Simulation summary

Within HSE06 on r2SCAN geometries, an In atom (bonded to 6 O at 2.12 to 2.26 Å) in non-crystalline InGaZnO4 formed by cooling at 3 kelvin per picosecond (defect-free, quenched sample 1) (remark: such values missed their lab check, which had only other elements; a learned potential made the glass) is found to have a quadrupole coupling C_Q of ¹¹⁵In of -147 MHz.

Within harmonic transition-state theory on r2SCAN+rVV10//rev-vdW-DF2, the fragmentation of surface-bound Al(N(CH3)2)2I into the adsorbates Al(N(CH3)2)I and N(CH3)2 on γ-TiAl(110) terminated by aluminum (remark: the same calculation in rev-vdW-DF2 missed its lab check on barriers; the slab's lower magnetic state isn't used) is found to have a log10 of the forward rate constant in s⁻¹ (200 °C) of 4.5, a log10 of the forward rate constant in s⁻¹ (300 °C) of 6.1, a log10 of the forward rate constant in s⁻¹ (400 °C) of 7.1, a log10 of the backward rate constant in s⁻¹ (300 °C, per site at unit coverages) of 5.8 and a log10 of the reaction probability per collision from the gas (300 °C) of 0.0.

The band of the scissor of SiH2 bonded to Cl and O (mixed with the wag of SiH2 bonded to Cl and O; one mode per cell) at the reacting site after the step O-H* + SiH2Cl2 → O-SiH2Cl* + HCl on hydroxylated α-Al2O3(0001) surface with 15.3 bridging OH groups per nm² (1.4 nm² cell) was studied in DFT (PBEsol) (remark: such values missed their lab check in r2SCAN+rVV10; the product may have lower forms), where its harmonic wavenumber equals 982 cm-1.

the displacement of one H2O from [Cu(H2O)6]²⁺(aq) by C4H4O4²⁻(aq) to form [Cu(C4H4O4)(H2O)5](aq) (ligand, in any protonation state: succinate) was studied in PBE0-D3(BJ)/SMD//B3LYP-D4 with no outer waters (remark: the same calculation in ωB97M-V/SMD missed its lab check; the method's mean absolute error on like measurements is 8.8 log units), where its log10 of the binding constant at 25 °C equals 16.0.

Within DFT (r2SCAN), InP [F-43m] (in shear on (111) along [-1-12], other stresses relaxed) (remark: past the first instability in r2SCAN) is found to have a true shear stress (at 31.5% shear strain) of 9.00 GPa, a true shear stress (at 35% shear strain) of 9.07 GPa, a true shear stress (at 36.8% shear strain) of 8.94 GPa and a true shear stress (at 38.5% shear strain) of 8.67 GPa.

Within optB88-vdW//rev-vdW-DF2, *CCHCHCHCHC → *CCHCHCCHC + *H over Ru(0001) (remark: the same calculation in rev-vdW-DF2 missed its lab check) is found to have an activation barrier from the adsorbed reactant of 0.61 eV.

Within DFT (PBEsol), the Σ29 (423)[11-2] symmetric tilt grain boundary in fcc Al (remark: not checked against measurements) is found to have a work of separation of 1.66 J/m².

An H atom (neighbours Ga at 1.63 Å (which has 3 O), In at 2.00 Å (4 O); nearest O at 2.80 and 2.88 Å) at an O vacancy holding one H (charge +1; as H on metal; the missing O was bonded to 1 In, 1 Ga and 1 Zn; nearest metals Ga at 1.8 Å, In at 2.1 Å, Zn at 2.4 Å, In at 3.2 Å and Zn at 3.3 Å) in amorphous oxide with a metal composition of In:Ga:Zn = 4:2:3 was studied in HSE06 on r2SCAN geometries (remark: such values missed their lab check, which had only other elements; a learned potential made the glass), where its quadrupole coupling C_Q of ²H equals 0.079 MHz and its field-gradient asymmetry η equals 0.18.

The reaction MoO2Cl2 → MoO2Cl* + Cl* on bare Mo(110) slab (1.12 nm² cell, gas at 10 Pa) was studied in transition-state theory on rev-vdW-DF2//r2SCAN+rVV10 (remark: this method missed its lab check on sticking probabilities; a structure isn't fully relaxed; an upper limit; no saddle was found; other bonds change too; the adsorbed molecule has a nearly broken bond), where its log10 of the net rate per site in s⁻¹, ignoring competing reactions (150 °C) equals 4.3, its log10 of the net rate per site in s⁻¹, ignoring competing reactions (250 °C) equals 4.2, its log10 of the net rate per site in s⁻¹, ignoring competing reactions (350 °C) equals 4.2 and its log10 of the net rate per site in s⁻¹, ignoring competing reactions (450 °C) equals 4.1.

Within rev-vdW-DF2, F in place of one Ti atom 2.2 Å below the TiN(100) surface (F relaxes off the site) (remark: metastable, as a structure with a displaced host atom lies lower) is found to have a height of F above the clean surface's top atoms of -1.30 Å, a displacement of F from the lattice site of 0.90 Å, a distance from F to the nearest N of 2.14 Å, a distance from F to the nearest Ti of 2.24 Å, a Bader charge of F of -0.71 e and a largest displacement of a host atom of 0.85 Å.

Within transition-state theory on HSE06-D3(BJ)//r2SCAN+rVV10, bis(cyclopentadienyl)cobalt adsorbed on a-Si3N4 with 4.3 NH2/nm² and 4.3 NH/nm² (1.16 nm² cell) (remark: not checked against measurements; one patch of a glass that a learned potential made; the slab has a lower form) is found to have a Arrhenius activation energy of molecular desorption (250 °C) of 0.67 eV, a log10 of the rate constant of molecular desorption in s⁻¹ (150 °C) of 8.8, a log10 of the rate constant of molecular desorption in s⁻¹ (250 °C) of 10.4, a log10 of the rate constant of molecular desorption in s⁻¹ (350 °C) of 11.4 and a log10 of the rate constant of molecular desorption in s⁻¹ (450 °C) of 12.1.

An O atom (neighbours Zn at 1.98 Å (which has 4 O), In at 2.11 Å (5 O), In at 2.18 Å (6 O), Zn at 2.29 Å (5 O); 2.94 Å from the defect) at an O vacancy (charge +1; the missing O was bonded to 3 In; nearest metals In at 2.0 Å, In at 2.1 Å, In at 2.3 Å, In at 3.3 Å and Ga at 3.6 Å) in amorphous oxide with a metal composition of In:Ga:Zn = 3:1:1 was studied in DFT (r2SCAN) (remark: a learned potential made the glass; it may ionize in a larger cell; this form is never the stable one in HSE06), where its net s spin on the atom (in its PAW sphere) equals 0.007 electrons and its net p spin on the atom (in its PAW sphere) equals 0.038 electrons.

Within harmonic transition-state theory on rev-vdW-DF2, the reaction cyclo[CH(SiH3)CHCHCHCH]* → (Cp)* + SiH3* on Si-terminated MnP-type RhSi(011) (axes b < a < c) (remark: this method missed its lab check on barriers; it probably has a faster way to split; only an estimate, as no saddle converged) is found to have a log10 of the backward rate constant in s⁻¹ (300 °C, per site at unit coverages) of 5.7 and a log10 of the reaction probability per collision from the gas (300 °C) of 0.0.

Within hybrid DFT (HSE06), a regular O atom near the interface of amorphous Al2O3 on ZnO(11-20) (0.8 Å into the amorphous Al2O3 from interface 2, total charge +1, reaction: O-H → H on another O, sought towards the channel's middle) (remark: one path at one site in one model; the products have a lower arrangement; not checked against measurements) is found to have a reverse barrier of 0.96 eV and a reaction energy (final less initial state) of 0.25 eV.

Within ωB97M-V//ωB97X-D3(BJ), the NbF4(PH3) + F channel of gas-phase NbF5(PH3) dissociation (remark: not checked against measurements) is found to have a bond dissociation energy at 0 K of 5.23 eV.

near-interfacial O_i defect in an a-HfO2/a-In3GaZn2O8 stack (5.8 Å into the amorphous In3GaZn2O8 from interface 2, bonded to 1 O at charge +2, bonded to 1 Ga + 2 In + 1 Zn at charge -2) was studied in TASK (remark: one site in one model; the glass itself may hold the carrier; includes a wider rearrangement of the stack; the defect moves or rebonds away from this site; not converged with the cell's size; the same calculation in HSE06 missed its lab check), where its transition level above valence band of amorphous In3GaZn2O8 (+2/0) equals 0.15 eV.

Within one-shot HSE06 on r2SCAN+rVV10 orbitals and geometries, a free-standing (001) film of 3 cation layers cut from polar orthorhombic (Pca21) ZrO2 (polar axis c, 1×2 cell, with 1 × (O²⁻ added on the positive face and O²⁻ taken off on the negative face) per 53 Å² cell) (remark: not checked against measurements; it may have no barrier to the lower form; only metastable) is found to have a surface energy (mean of both faces) of 1.75 J/m² and an energy relative to the bulk monoclinic (P21/c) phase of 1036.9 meV per cation.

Within ωB97M-V//r2SCAN+rVV10, pyrrole adsorbed on amorphous SiO2 with 2.1 OSiMe3 and 2.1 OH per nm² (coverage 0.69 per nm², intact) (remark: not checked against measurements; distant slab atoms move, so it may depend on the cell's size; one small patch, and a learned potential made the glass; the surface is metastable, as it has a lower form) is found to have an adsorption energy (negative if bound) of -0.64 eV.

Within rev-vdW-DF2, H* on Ir(111) with 15.5 pre-adsorbed Si* per nm² (1.61 nm² cell) is found to have a net Bader charge on the adsorbate of -0.58 e, a work function change on adsorption of -0.07 eV and a highest harmonic wavenumber of the adsorbate of 2114 cm-1.

Within r2SCAN+rVV10, polar orthorhombic (Pca21) Hf0.5Zr0.5O2 with La on 6.25% of the cation sites and P on 6.25% of the cation sites (stress-free, one quasi-random Hf14Zr14La2P2O64 cell, single domain, axis 1 the long one and 3 along the polarization as counted from fluorite) (remark: not checked against measurements; the polar phase is strongly distorted; a more distorted form of the stress-free polar phase is lower) is found to have an elastic constant C11 of 239 GPa, an elastic constant C22 of 274 GPa, an elastic constant C33 of 347 GPa, an elastic constant C23 of 105 GPa, an elastic constant C13 of 83 GPa and an elastic constant C12 of 107 GPa.

Within ωB97M-V//ωB97X-D3(BJ), the gas-phase dissociation LuCl⁻ → Lu + Cl⁻ (remark: not checked against measurements; includes a large, rough spin-orbit shift; an atom's spin-orbit lowering may be too small; more diffuse functions might bind the anion more) is found to have a dissociation energy at 0 K of 2.24 eV.

Within r2SCAN+rVV10, the band of the Si-C stretch of CH3 bonded to Si (mixed with the wag of SiH2 bonded to C and Ge; one mode per cell) at the reacting site after the step SiH3CH3(g) → SiH2CH3* + H* (at neighbouring atoms of two dimers in one row (bare Si and bare Ge)) on adsorbate-free Si(001)-(2x1) (2.4 nm² cell) (remark: not checked against measurements; this method's intensities are noisy on Si and Ge, and weak ones by twofold or more; the product may have lower forms) is found to have an infrared intensity (per cell, field normal to the surface) of 6.1 km/mol.

Within DD-r2SCAN, yttrium replacing silicon in zinc blende GeSi [F-43m] (an ordered alloy, net spin 1 μB at charge 0 and 0 μB at charge -1) (remark: such values missed their lab check) is found to have an emission width at 0 K (electron capture at charge 0) of 0.04 eV and an emission width at 0 K (hole capture at charge -1) of 0.10 eV.

Within r2SCAN-D4/SMD//B3LYP-D4 with no outer waters, the aqueous conversion of [Mn(HO2)3(H2O)3]⁻ (distorted octahedral, sextet, ligand bound by 2 O and 1 OH, protonated at O ×2 and coordinated O) to [Mn(HO2)2(H2O2)(OH)(H2O)]⁻ (trigonal bipyramidal, sextet, ligand bound by 2 O and 1 OH, protonated at O ×3 and coordinated O) (balanced by liquid water; ligand, in any protonation state: peroxide) (remark: not checked against measurements) is found to have a standard Gibbs energy change at 25 °C of -8.3 kJ/mol.

Within r2SCAN+rVV10, a full inhibitor layer of trimethylamine (bound by NMe3 → C3H8N* + ½ H2) on bare W(110) slab (1.48 nm² cell, 3.4 molecules per nm²) (remark: its electronic state is in doubt) is found to have a diameter of the widest opening once the most weakly held molecule is removed of 3.3 Å, a fraction of the surface covered by the molecules' van der Waals spheres of 0.84, a diameter of the widest opening of 1.6 Å and a mean height of the molecules' top atoms above the surface of 4.1 Å.

B_i diffusion in Pt [Fm-3m] was studied in RPBE + harmonic transition-state theory on rescaled r2SCAN geometries and vibrations (remark: the same calculation in r2SCAN missed its lab check on diffusivities; run without spin, though r2SCAN would give the crystal moments), where its log10 of the diffusivity in m²/s (100 °C) equals -21.8, its log10 of the diffusivity in m²/s (400 °C) equals -14.8, its log10 of the diffusivity in m²/s (800 °C) equals -11.6, its activation energy of diffusion (Arrhenius slope at 400 °C) equals 1.17 eV and its log10 of the diffusion prefactor D0 in m²/s (400 °C) equals -6.1.

Within rev-vdW-DF2, the reaction Co(iPr-amd)2* → Co(CH3CH(CH3)NC(CH3)NC(CH3)CH3)(iPr-amd)* + H* on Co/Si-terminated CoSi(100) (iPr-amd: N,N'-diisopropylacetamidinate) (remark: this method puts whole depositions too far uphill; close to its periodic image, so may depend on the cell's size) is found to have a reaction energy (each species adsorbed separately) of 0.41 eV.

Within r2SCAN+rVV10, (001)-oriented polar orthorhombic Hf0.5Zr0.5O2 (space group Pca2_1) between short-circuited (110)-oriented tungsten electrodes (8 cation planes thick, ordered alloy, at -2% biaxial strain, bcc W strained to fit the film, abrupt single-domain model, polarization counted from cubic fluorite, at the interface that the polarization points toward) (remark: not checked against measurements) is found to have an areal density of contacts from the film's O to the electrode's W of 9.2 per nm², a shortest length of contacts from the film's O to the electrode's W of 2.03 Å, a mean length of contacts from the film's O to the electrode's W of 2.10 Å, an areal density of contacts from the film's Zr to the electrode's W of 15.8 per nm², a shortest length of contacts from the film's Zr to the electrode's W of 2.82 Å and a mean length of contacts from the film's Zr to the electrode's W of 3.25 Å.

A neutral C vacancy in Ta2C [P-3m1] (removed C referred to the pure element) was studied in PBEsol on rescaled r2SCAN geometries (remark: not checked against measurements), where its formation energy equals 3.43 eV.

Within ωB97X-D3(BJ), the transition state of the gas-phase protolysis IrCp(CO)2 + HCOOH → Ir(HCOO)(CO)2 + CpH (singlet path) is found to have a H-C distance (forming bond) of 1.43 Å and a H-C Mayer bond order (forming bond) of 0.45.

Within r2SCAN on r2SCAN+rVV10 geometries, 2H-MoTe2 (P63/mmc) with Ta on 12.5% of the Mo sites (1.6×10²¹ cm⁻³) (bulk layered crystal, periodic array of neutral dopants, at the undoped r2SCAN+rVV10 lattice, no spin-orbit coupling) (remark: not checked against measurements) is found to have an energy of the conduction valley at K relative to the band edge (undoped host) of 0.139 eV, a change on doping in the energy of the conduction valley at K relative to the band edge of 0.032 eV, a depth of the valence valley at K below the valence band edge (undoped host) of 0.071 eV and a change on doping in the depth of the valence valley at K below the valence band edge of -0.062 eV.

CH3CH2CH2CH3_ads on rhodium (111) was studied in rev-vdW-DF2, where its C-C bond length within the adsorbate equals 1.52 Å.